Computed values

Formula & Space group & System & Method & Result \\
\hline
Cd$_{4}$S$_{2}$SeTe & No. 12 & - & r2SCAN meta-GGA & calculated E$_{g}$ 0.00 eV \\
Mo$_{2}$CaO$_{5}$ & No. 11 & ε$_{biax}$ = +1.5% in the (100) plane & HSE03 & mean atomic volume 13.2 Å³ per atom \\
Zn$_{2}$Mg$_{2}$STe$_{2}$Se & No. 6 & - & DFT (PBEsol) & mean atomic volume 26.3 Å³ per atom \\
AlGa$_{3}$P$_{2}$As$_{2}$ & No. 160 & ε$_{biax}$ = +2% in the (11$\bar{2}$0) plane & GFN1-xTB (tight binding) & strain-induced change in total energy 7.136 meV atom⁻¹; ⟨σ$_{∥}$⟩ (tension positive) 2.459 GPa \\
AuSrBaAs & No. 216 & - & MS2 & orientationally averaged effective hole mass (harmonic average) 0.221 m_0 \\
CsCl-type InRh & No. 221 & ε$_{biax}$ = +0.8% in the (110) plane & r2SCAN meta-GGA & min. optical phonon freq. at Γ (imag. as negative) 163.1 1/cm \\
NiRuMo$_{2}$ & No. 139 & - & revTPSS & density of states within about 0.2 eV of the Fermi energy 0.528 states/eV per atom; average band velocity magnitude at E$_{F}$ 6.349 10⁵ m/s; energy per atom referenced to the P4/mmm structure 11.63 meV atom⁻¹ \\
V4C3 & C2/m & - & r2SCAN meta-GGA & density 5.741 g cm⁻³; average nearest-neighbor distance 1.990 Å; unit-cell edge length a 10.52 Å; unit-cell parameter b 2.934 Å; length of lattice vector c 5.047 Å; conventional unit cell angle β 117.0 ° \\